Simulation summary

Crystal; Case; Functional; Remark; Result
strontium–barium neutral-atom pair in isolation; lowest-energy state found, zero impact parameter, as a function of c.m. collision energy; scalar-relativistic CCSD(T); "not checked against measurements; less sure, as one determinant describes the pair poorly"; apsis of the collision at 3 eV 2.551 Å
xenon–lead neutral-atom pair in isolation; lowest-energy state found, zero impact parameter, as a function of c.m. collision energy; scalar-relativistic PBE0; "not checked against measurements; lacks spin-orbit coupling, which matters here"; "apsis of the collision at 1 eV 2.596 Å; apsis of the collision at 3 eV 2.332 Å; apsis of the collision at 10 eV 2.000 Å; apsis of the collision at 30 eV 1.679 Å; apsis of the collision at 100 eV 1.338 Å"
yttrium–silver neutral-atom pair in isolation; lowest-energy state found, zero impact parameter, as a function of c.m. collision energy; scalar-relativistic CCSD(T); not checked against measurements; apsis of the collision at 3000 eV 0.4812 Å
oxygen–manganese neutral-atom pair in isolation; lowest-energy state found, zero impact parameter, as a function of c.m. collision energy; scalar-relativistic PBE0; not checked against measurements; "apsis of the collision at 1000 eV 0.3721 Å; apsis of the collision at 3000 eV 0.2309 Å"
an isolated pair of neutral Lu and Pt atoms; lowest electronic state found, head-on collision, by centre-of-mass energy; scalar-relativistic LDA; not checked against measurements; "apsis of the collision at 300 eV 0.981 Å; apsis of the collision at 1000 eV 0.759 Å; apsis of the collision at 3000 eV 0.578 Å"
phosphorus–titanium neutral-atom pair in isolation; lowest-energy state found, zero impact parameter, as a function of c.m. collision energy; scalar-relativistic ωB97M-V; not checked against measurements; "apsis of the collision at 1000 eV 0.4471 Å; apsis of the collision at 3000 eV 0.292 Å"
scandium–rhodium neutral-atom pair in isolation; lowest-energy state found, zero impact parameter, as a function of c.m. collision energy; scalar-relativistic r2SCAN; not checked against measurements; "apsis of the collision at 1 eV 1.520 Å; apsis of the collision at 3 eV 1.477 Å; apsis of the collision at 10 eV 1.376 Å; apsis of the collision at 30 eV 1.223 Å; apsis of the collision at 100 eV 1.005 Å; apsis of the collision at 300 eV 0.800 Å"
an isolated pair of neutral Ir and Bi atoms; lowest electronic state found, head-on collision, by centre-of-mass energy; scalar-relativistic MP2; not checked against measurements; apsis of the collision at 300 eV 1.058 Å
manganese–ruthenium neutral-atom pair in isolation; lowest-energy state found, zero impact parameter, as a function of c.m. collision energy; scalar-relativistic ωB97M-V; not checked against measurements; "apsis of the collision at 1 eV 1.794 Å; apsis of the collision at 3 eV 1.619 Å; apsis of the collision at 10 eV 1.411 Å; apsis of the collision at 30 eV 1.225 Å; apsis of the collision at 100 eV 1.003 Å; apsis of the collision at 300 eV 0.799 Å"
an isolated pair of neutral Ar and Os atoms; lowest electronic state found, head-on collision, by centre-of-mass energy; scalar-relativistic LDA; not checked against measurements; "apsis of the collision at 300 eV 0.837 Å; apsis of the collision at 1000 eV 0.603 Å; apsis of the collision at 3000 eV 0.4272 Å"
zinc–tungsten neutral-atom pair in isolation; lowest-energy state found, zero impact parameter, as a function of c.m. collision energy; scalar-relativistic ωB97M-V; "not checked against measurements; lacks spin-orbit coupling, which matters here"; "apsis of the collision at 1 eV 2.104 Å; apsis of the collision at 3 eV 1.925 Å; apsis of the collision at 10 eV 1.659 Å; apsis of the collision at 30 eV 1.384 Å; apsis of the collision at 100 eV 1.104 Å"
sodium–silver neutral-atom pair in isolation; lowest-energy state found, zero impact parameter, as a function of c.m. collision energy; scalar-relativistic LDA; not checked against measurements; "apsis of the collision at 1 eV 1.794 Å; apsis of the collision at 3 eV 1.671 Å; apsis of the collision at 10 eV 1.460 Å; apsis of the collision at 30 eV 1.232 Å; apsis of the collision at 100 eV 0.971 Å; apsis of the collision at 300 eV 0.725 Å"
barium–bismuth neutral-atom pair in isolation; lowest-energy state found, zero impact parameter, as a function of c.m. collision energy; scalar-relativistic CCSD(T); "not checked against measurements; lacks spin-orbit coupling, which matters here"; "apsis of the collision at 1 eV 2.461 Å; apsis of the collision at 3 eV 2.295 Å; apsis of the collision at 10 eV 2.022 Å; apsis of the collision at 30 eV 1.715 Å; apsis of the collision at 100 eV 1.368 Å"
phosphorus–arsenic neutral-atom pair in isolation; lowest-energy state found, zero impact parameter, as a function of c.m. collision energy; scalar-relativistic r2SCAN; not checked against measurements; "apsis of the collision at 1 eV 1.576 Å; apsis of the collision at 3 eV 1.526 Å; apsis of the collision at 10 eV 1.406 Å; apsis of the collision at 30 eV 1.221 Å; apsis of the collision at 100 eV 0.949 Å; apsis of the collision at 300 eV 0.712 Å"
platinum–gold neutral-atom pair in isolation; lowest-energy state found, zero impact parameter, as a function of c.m. collision energy; scalar-relativistic PBE0; not checked against measurements; "apsis of the collision at 300 eV 1.029 Å; apsis of the collision at 1000 eV 0.787 Å; apsis of the collision at 3000 eV 0.594 Å"
neon–niobium neutral-atom pair in isolation; lowest-energy state found, zero impact parameter, as a function of c.m. collision energy; scalar-relativistic ωB97M-V; not checked against measurements; "apsis of the collision at 1 eV 1.963 Å; apsis of the collision at 3 eV 1.730 Å; apsis of the collision at 10 eV 1.459 Å; apsis of the collision at 30 eV 1.198 Å; apsis of the collision at 100 eV 0.903 Å; apsis of the collision at 300 eV 0.680 Å"
chlorine–lead neutral-atom pair in isolation; lowest-energy state found, zero impact parameter, as a function of c.m. collision energy; scalar-relativistic CCSD(T); "not checked against measurements; lacks spin-orbit coupling, which matters here"; "apsis of the collision at 1 eV 1.872 Å; apsis of the collision at 3 eV 1.799 Å; apsis of the collision at 10 eV 1.639 Å; apsis of the collision at 30 eV 1.419 Å; apsis of the collision at 100 eV 1.126 Å"
nitrogen–calcium neutral-atom pair in isolation; lowest-energy state found, zero impact parameter, as a function of c.m. collision energy; scalar-relativistic ωB97M-V; not checked against measurements; "apsis of the collision at 1 eV 1.485 Å; apsis of the collision at 3 eV 1.368 Å; apsis of the collision at 10 eV 1.158 Å; apsis of the collision at 30 eV 0.951 Å; apsis of the collision at 100 eV 0.737 Å; apsis of the collision at 1000 eV 0.3383 Å"
bromine–yttrium neutral-atom pair in isolation; lowest-energy state found, zero impact parameter, as a function of c.m. collision energy; scalar-relativistic Hartree-Fock; not checked against measurements; "apsis of the collision at 1 eV 1.980 Å; apsis of the collision at 3 eV 1.901 Å; apsis of the collision at 10 eV 1.726 Å; apsis of the collision at 30 eV 1.484 Å; apsis of the collision at 100 eV 1.162 Å; apsis of the collision at 300 eV 0.881 Å"
cobalt–tungsten neutral-atom pair in isolation; lowest-energy state found, zero impact parameter, as a function of c.m. collision energy; scalar-relativistic ωB97M-V; not checked against measurements; "apsis of the collision at 300 eV 0.845 Å; apsis of the collision at 1000 eV 0.642 Å; apsis of the collision at 3000 eV 0.4669 Å"
neon–krypton neutral-atom pair in isolation; lowest-energy state found, zero impact parameter, as a function of c.m. collision energy; scalar-relativistic r2SCAN; this method missed its lab check on noble gases' repulsion below 80 eV; "apsis of the collision at 1000 eV 0.4517 Å; apsis of the collision at 3000 eV 0.2955 Å"
an isolated pair of neutral Ar and Tl atoms; lowest electronic state found, head-on collision, by centre-of-mass energy; scalar-relativistic MP2; "not checked against measurements; lacks spin-orbit coupling, which matters here"; "apsis of the collision at 1 eV 2.435 Å; apsis of the collision at 3 eV 2.130 Å; apsis of the collision at 10 eV 1.780 Å; apsis of the collision at 30 eV 1.466 Å; apsis of the collision at 100 eV 1.138 Å"
bromine–cadmium neutral-atom pair in isolation; lowest-energy state found, zero impact parameter, as a function of c.m. collision energy; scalar-relativistic r2SCAN; not checked against measurements; "apsis of the collision at 1 eV 1.947 Å; apsis of the collision at 3 eV 1.846 Å; apsis of the collision at 10 eV 1.653 Å; apsis of the collision at 30 eV 1.419 Å; apsis of the collision at 100 eV 1.141 Å; apsis of the collision at 300 eV 0.907 Å"
gallium–tin neutral-atom pair in isolation; lowest-energy state found, zero impact parameter, as a function of c.m. collision energy; scalar-relativistic ωB97M-V; not checked against measurements; "apsis of the collision at 1000 eV 0.639 Å; apsis of the collision at 3000 eV 0.459 Å"
an isolated pair of neutral Rh and Tl atoms; lowest electronic state found, head-on collision, by centre-of-mass energy; scalar-relativistic ωB97M-V; "not checked against measurements; lacks spin-orbit coupling, which matters here"; "apsis of the collision at 1 eV 2.021 Å; apsis of the collision at 3 eV 1.922 Å; apsis of the collision at 10 eV 1.744 Å; apsis of the collision at 30 eV 1.529 Å; apsis of the collision at 100 eV 1.254 Å"
hydrogen–zirconium neutral-atom pair in isolation; lowest-energy state found, zero impact parameter, as a function of c.m. collision energy; scalar-relativistic MP2; not checked against measurements; "apsis of the collision at 1000 eV 0.1811 Å; apsis of the collision at 3000 eV 0.0960 Å"
oxygen–indium neutral-atom pair in isolation; lowest-energy state found, zero impact parameter, as a function of c.m. collision energy; scalar-relativistic Hartree-Fock; not checked against measurements; "apsis of the collision at 1000 eV 0.4641 Å; apsis of the collision at 3000 eV 0.2996 Å"
calcium–rhenium neutral-atom pair in isolation; lowest-energy state found, zero impact parameter, as a function of c.m. collision energy; scalar-relativistic PBE0; not checked against measurements; "apsis of the collision at 300 eV 0.843 Å; apsis of the collision at 1000 eV 0.615 Å; apsis of the collision at 3000 eV 0.4372 Å"
selenium–tungsten neutral-atom pair in isolation; lowest-energy state found, zero impact parameter, as a function of c.m. collision energy; scalar-relativistic PBE0; not checked against measurements; "apsis of the collision at 1000 eV 0.673 Å; apsis of the collision at 3000 eV 0.4985 Å"
rhodium–cesium neutral-atom pair in isolation; lowest-energy state found, zero impact parameter, as a function of c.m. collision energy; scalar-relativistic PBE0; not checked against measurements; "apsis of the collision at 1000 eV 0.721 Å; apsis of the collision at 3000 eV 0.521 Å"
an isolated pair of neutral Na and Zn atoms; lowest electronic state found, head-on collision, by centre-of-mass energy; scalar-relativistic ωB97M-V; not checked against measurements; "apsis of the collision at 1000 eV 0.4326 Å; apsis of the collision at 3000 eV 0.2852 Å"
nitrogen–rhodium neutral-atom pair in isolation; lowest-energy state found, zero impact parameter, as a function of c.m. collision energy; scalar-relativistic MP2; "not checked against measurements; far from CCSD(T), as second order isn't enough"; "apsis of the collision at 1 eV 1.251 Å; apsis of the collision at 3 eV 1.216 Å"